TiVF6 [R-3]; r²SCAN+U; atomic volume: 13.8 Å3/atom